DFT-PBEsol run on Al4CoIr5 [P4/mmm], (1 1 0) slab, 6.3 Å film finished: density of states within about 0.2 eV of the Fermi energy = 0.771 states/eV per atom, spin polarization near the Fermi level = -19.35 %, maximum local spin moment = 2.003 μB
DFT-r2SCAN run on Nb2Y2C3 [P-1], neutral Nb self-interstitial (Nb_i), 35-atom cell, from the pure elements finished: formation energy E_f = 4.87 eV
HISS run on RuNiCu8Al2 [P3m1] finished: density of states within about 0.4 eV of the Fermi energy = 0.305 states/eV per atom
DFT-r2SCAN run on Ge4Sb2Te5Se [Pm] (remark: doubtful: it includes the strain energy of another functional's geometry) finished: excess enthalpy over a mechanical mixture of P21/m Ge2SbSe3 and P21/m Ge2SbTe3 = 0.605 meV per atom
DFT-r2SCAN run on TlK, slab cut parallel to the (11-20) plane, about 11 Å thick, with Ga for the outermost Tl finished: density of states within about 0.2 eV of the Fermi energy = 0.510 states/eV per atom
DFT-HSE06 run on In4Sc4Y5 [P-1], Sc-site Zr (Zr_Sc), 1 in 8 finished: density of states within about 0.4 eV of the Fermi energy = 0.667 states/eV per atom
DFT-PBEsol run on GaMn2W [P4/mmm], (1 1 0) slab, 6.3 Å film finished: surface energy σ = 2.41 J/m^2
DFT-r2SCAN run on Co3U2Ge [P63/mmc] finished: net magnetization = 0.42 μB per atom
PBEsol+DMFT run on Sn7Fe2La3 [P2/m], La-site Ca (Ca_La) (next to 4 Fe and 10 Sn), 1 in 6 finished: max. long-lived d moment (PM state) = 0.737 μB, largest unscreened (instantaneous) d-shell local moment = 1.855 μB
DFT-HSE06 run on In2NbHf5 [I4/mmm], (1 0 0) slab, 10.8 Å film (remark: doubtful: it includes the strain energy of another functional's geometry) finished: surface energy σ = 1.73 J/m^2
N12-SX run on In9Al3P2Sb10 [Cm] (remark: doubtful: it includes the strain energy of another functional's geometry) finished: excess enthalpy over a mechanical mixture of Pmm2 In6PSb5 and Pmm2 Al6PSb5 = 0.263 meV per atom
vdW-DF-cx run on Zn2AuNi3 [P4/mmm], (1 1 0) slab, 7.9 Å film finished: density of states within about 0.2 eV of the Fermi energy = 0.525 states/eV per atom